First-principles data

| compound | space group | case | method | surface energy [J/m²] |
|---|---|---|---|---|
| zinc-blende GaN | F-43m | (110) surface | DFT (r2SCAN) | 2.02 |
| Tl3NdSe3(20-1) slab | P21/m | - | r²SCAN+rVV10 | 0.25 |
| Ru3B2(20-21) slab | P63/mmc | - | DFT (r2SCAN) | 2.85 |
| NaPd3Si2(001) slab | Imma | - | DFT (r2SCAN) | 1.29 |